Calculated properties

formula  case  method  remark  silicon 2p core-electron binding energy relative to its average inside the Si with the defect absent [eV]  initial-state Si 2p CLS vs. the mean line of the defect-free Si interior [eV]  core-hole relaxation contribution to the Si 2p photoelectron binding-energy shift, with zero at the mean line inside the defect-free silicon [eV]
SiO$_2$-covered Si(110)  Si atom (bonded to 4 Si at 2.35 to 2.37 Å; 3.3 Å from the defect's centre; 4.6 Å into the Si from the interface) at interstitial H (charge +1; 1.4 Å into the Si from the interface) in a stack  PBEsol ΔSCF on HSE06 geometries  atoms' shifts narrowly missed their lab check; one small model of the interface; the frozen core made Si's shifts 12% too large in test molecules  0.50  0.49  0.01